{"compound": "monoclinic I (iodine)", "space_group": "P2/c", "method": "rVV10", "lattice constant a [Å]": 4.442, "lattice constant b [Å]": 4.713, "lattice constant c [Å]": 8.920}
{"compound": "orthorhombic Pt5NiGe3", "space_group": "Amm2", "method": "DFT (PBEsol)", "formation energy [eV/atom]": -0.39}
{"compound": "La2BiTe", "space_group": "R-3m", "system": "Br substituting for Te, 1 in 7", "method": "r2SCAN+SOC", "remark": "doubtful: it includes the strain energy of another functional's geometry", "substitution energy [eV]": 0.53}
{"compound": "monoclinic V5Al2", "space_group": "C2/m", "system": "(100) facet, 9.1 Å film", "method": "DFT (PBEsol)", "calculated band gap [eV]": 0.00}